r2SCAN gives a dilute Ir solute in Mn2CoSn (Imm2) (remark: it replaces Sn; with a chemical potential of 0.0 eV for the replaced atom) a heat of solution from its element of -1.23 eV.

r2SCAN predicts that dilute-limit Ca incorporation in MnPt (P4/mmm) (remark: it replaces Mn; with a chemical potential of -1.23 eV for the replaced atom) has a heat of solution from its element of -0.32 eV.